DFT results

Q: What does HSE06 give for PtSe2 (R-3m)?
A: The calculated band gap is 0.79 eV.
In experiments on PtSe2 (1T, P-3m1), the band gap is 0.62 eV (film, bilayer, scanning tunneling spectroscopy).

Q: What does r2SCAN+rVV10 give for Cu2ZnSiTe2Se2 (C2)?
A: The calculated band gap is 0.75 eV.

Task: estimate the r2SCANh result for Ag8Al7RhO16 (P-3m1).
Answer: calculated band gap 2.23 eV

Task: estimate the HSE06 result for LiCuHfSe3 (Pnma).
Answer: calculated band gap 1.15 eV

Q: What does HSE06 give for CsSrP (Pnma)?
A: The calculated band gap is 2.32 eV.

Task: estimate the HSE06 result for Ga2S3 (C2/c).
Answer: calculated band gap 3.28 eV
When Ga2S3 (Cc) is measured, the band gap is 3.2 eV.

Q: What does HSE06 give for HfTeSe4 (Cmc21)?
A: The calculated band gap is 0.69 eV.

Task: estimate the HSE06 result for CaNbO4 (P-1).
Answer: calculated band gap 4.75 eV